A Zn atom (bonded to 4 O; 3.02 Å from the defect) at an O vacancy (charge 0; the missing O was bonded to 3 Ga; nearest metals Ga at 1.6 Å, Ga at 1.7 Å, Ga at 2.4 Å, Zn at 3.0 Å and Zn at 3.4 Å) in amorphous Ga-Zn oxide (Ga:Zn = 1:1) was studied in HSE06 on r²SCAN geometries (remark: such values missed their lab check; a learned potential made the glass), where its ⁶⁷Zn NQCC (C_Q) equals 20.1 MHz. Within HSE06 on r²SCAN geometries, a Zn atom (bonded to 4 O at 1.96 to 2.04 Å) (the higher in coupling of 2 such) in amorphous Ga-Zn-O with Ga:Zn = 1:5 (defect-free, quenched sample 5) (remark: such values missed their lab check; a learned potential made the glass) is found to have a ⁶⁷Zn NQCC (C_Q) of 42.5 MHz. A Zn atom (bonded to 4 O; 3.94 Å from the defect) at an O vacancy (charge 0; the missing O was bonded to 1 Ga and 2 Zn; nearest metals Zn at 1.3 Å, Ga at 1.6 Å, Ga at 2.8 Å, Zn at 2.9 Å and Zn at 3.4 Å) in non-crystalline In–Ga–Zn oxide with [In]:[Ga]:[Zn] = 1:3:6 was studied in r2SCAN (remark: such values missed their lab check; a learned potential made the glass), where its ⁶⁷Zn NQCC (C_Q) equals -23.6 MHz and its asymmetry parameter η of the electric field gradient tensor equals 0.88. A Zn atom (bonded to 4 O; 3.78 Å from the defect) at interstitial H (charge +1; as a hydroxyl; nearest metals Zn at 2.2 Å, Zn at 2.3 Å, Zn at 2.5 Å, Zn at 2.8 Å and Zn at 2.9 Å) in amorphous In-Zn oxide (In:Zn = 1:5) was studied in LAK on r²SCAN geometries (remark: such values missed their lab check; a learned potential made the glass), where its ⁶⁷Zn NQCC (C_Q) equals 18.6 MHz. A Zn atom (bonded to 4 O; 2.77 Å from the defect) at interstitial H (charge -1; as a hydroxyl; nearest metals Zn at 2.5 Å, Zn at 2.6 Å, Zn at 2.6 Å, In at 2.7 Å and In at 2.7 Å) in amorphous In-Zn oxide (In:Zn = 1:2) was studied in HSE06 on r²SCAN geometries (remark: such values missed their lab check; a learned potential made the glass; it may ionize in a larger cell; metals trap two of the electrons, and in HSE06 such forms are almost never as stable as charge +1; includes a lasting rearrangement of the glass), where its ⁶⁷Zn NQCC (C_Q) equals 16.7 MHz. A Zn atom (neighbours O at 1.94, 1.95 and 1.97 Å; H at 1.66 Å; nearest metal Zn at 2.77 Å; 1.66 Å from the defect) at an O vacancy holding two H (charge 0; as two H on metals; the missing O was bonded to 2 In and 2 Zn; nearest metals In at 2.1 Å, Zn at 2.3 Å, In at 2.4 Å, Zn at 2.6 Å and Zn at 3.7 Å) in amorphous In-Ga-Zn oxide (In:Ga:Zn = 5:1:3) was studied in r2SCAN (remark: such values missed their lab check; a learned potential made the glass), where its ⁶⁷Zn NQCC (C_Q) equals 24.3 MHz and its asymmetry parameter η of the electric field gradient tensor equals 0.46. A Zn atom (neighbours O at 1.91, 1.93, 1.99 and 2.05 Å; nearest metal Zn at 2.97 Å; 2.57 Å from the defect) at interstitial H (charge +1; as a hydroxyl; nearest metals Ga at 2.4 Å, Ga at 2.6 Å, Zn at 2.6 Å, Ga at 2.6 Å and Zn at 3.2 Å) in amorphous Ga-Zn-O with Ga:Zn = 2:1 was studied in LAK on r²SCAN geometries (remark: such values missed their lab check; a learned potential made the glass), where its ⁶⁷Zn NQCC (C_Q) equals 10.9 MHz and its asymmetry parameter η of the electric field gradient tensor equals 0.23.